DFT results

| Formula | Symmetry | System | Method | Mean density of states in a window of roughly ±0.4 eV centred on EF [states/eV per atom] |
|---|---|---|---|---|
| Al7AgCa2 | C222 | cadmium on the aluminum site (site 4 of 5), on 1 of 21 sublattice sites | HSE | 0.224 |
| NbTiC2 | P4/mmm | - | r²SCAN | 0.279 |